{"compound": "black orthorhombic caesium lead triiodide", "system": "under biaxial strain of -0.75% in the (001) plane", "method": "HSE06", "largest Cs–ligand distance in the first coordination shell [Å]": 4.381}
{"compound": "monoclinic Cs₂NiRhS₄", "space_group": "P2/c, monoclinic", "system": "-2% strain applied along the [010] axis", "method": "r²SCAN", "largest Cs–ligand distance in the first coordination shell [Å]": 3.709, "average lateral strain [%]": 0.483}
{"compound": "triclinic B₃CsS₅", "space_group": "P1, triclinic", "system": "+1.5% strain applied along the [100] axis", "method": "HSE06", "largest Cs–ligand distance in the first coordination shell [Å]": 4.405, "average lateral strain [%]": -0.473}